Computed values

TiN / r2SCAN, with a whole hole / N K-edge XANES first-peak cross section (full core hole): 1.612 Mb / N K-edge first-peak energy with a full core hole: 399.07 eV / first inflection point of the N K-edge with a full core hole: 397.4 eV / energy of the strongest N K-edge peak (full core hole): 399.1 eV
Sc2NCl2 in P-3m1 / r2SCAN, with a whole hole / N K-edge XANES first-peak cross section (full core hole): 2.293 Mb / N K-edge first-peak energy with a full core hole: 398.99 eV / first inflection point of the N K-edge with a full core hole: 396.9 eV / energy of the strongest N K-edge peak (full core hole): 399.0 eV